DFT results

Q: What does DFT (LDA) give for brookite-phase TiO2 with 3 of the Ti sites in 8 formula units occupied by Si (one quasi-random realization, no residual stress) (remark: the same calculation in r2SCAN+rVV10 missed its lab check; these methods wrongly put other TiO2 phases below rutile; the brookite cell's phonons weren't tested)?
A: The energy relative to the rutile phase is -3.6 meV per formula unit.